dimer-reconstructed Si(100)-(2×1) surface with each dimer atom capped by one H, etch step (*Si)2(*SiH)Si(OH) + HF(g) → (*Si)2SiF(OH) + *SiH2 (HF breaking the Si-Si dimer bond), 1.18 nm^2 surface supercell by transition-state theory on ωB97M-V//r2SCAN+rVV10 with a CCSD(T) cluster correction (remark: r2SCAN+rVV10 missed its lab check on barriers) -> base-10 logarithm of the forward rate per unoccupied site in s⁻¹, from the gas at 1 Torr, 25 °C -19.5, base-10 logarithm of the forward rate per unoccupied site in s⁻¹, from the gas at 1 Torr, 250 °C -9.9, base-10 logarithm of the forward rate per unoccupied site in s⁻¹, from the gas at 1 Torr, 600 °C -4.6, log10(k/s⁻¹) from the adsorbed state at 25 °C -17.2, log10(k/s⁻¹) from the adsorbed state at 250 °C -4.4, log10(k/s⁻¹) from the adsorbed state at 600 °C 2.4